GGA-PBEsol run on Ga2Al3N3P2 (No. 160), Mg_Al (next to 1 N), 1 out of 12 finished: DOS near EF (about ±0.4 eV) = 0.119 states/eV per atom
r²SCAN run on IrPt2Al3 (No. 69) finished: DOS near EF (about ±0.4 eV) = 0.206 states/eV per atom
r²SCAN run on CaPdAlSi2 (No. 119), V_Pd (q = 0), calculated in a cell of 45 atoms finished: DOS near EF (about ±0.4 eV) = 0.207 states/eV per atom
HSE12s run on SrY3Zn4 (No. 123) finished: DOS near EF (about ±0.4 eV) = 0.630 states/eV per atom
GGA-PBEsol run on Sc3Ir3Ge2Si (P31m), neutral Ir vacancy, 27-atom cell finished: DOS near EF (about ±0.4 eV) = 0.408 states/eV per atom
DFT-LDA run on Cr3Ge (No. 223) finished: DOS near EF (about ±0.4 eV) = 0.732 states/eV per atom
HSE06+D3(BJ) run on TaNb2WSe8 (No. 44) (remark: doubtful: the cell's symmetry or starting geometry may have kept it from a lower structure) finished: DOS near EF (about ±0.4 eV) = 0.466 states/eV per atom
HSE run on Ti4NbNi3Ge4 (No. 6) finished: DOS near EF (about ±0.4 eV) = 0.486 states/eV per atom
vdW-DF-cx run on SrPdIn (No. 62) finished: DOS near EF (about ±0.4 eV) = 0.515 states/eV per atom
GGA-PBEsol run on Ir3InB (No. 221) finished: DOS near EF (about ±0.4 eV) = 0.402 states/eV per atom
mBEEF run on MoCo3Al2 (No. 123) finished: DOS near EF (about ±0.4 eV) = 0.476 states/eV per atom
GGA-PBEsol run on L12 Fe3Ga (No. 221), Au_Fe, 1 out of 24 finished: DOS near EF (about ±0.4 eV) = 0.655 states/eV per atom, spin polarisation near the Fermi level = -27.53 %, net μ_spin per cell = 52.65 Bohr magnetons, highest spin magnetic moment among all atomic sites = 2.400 Bohr magnetons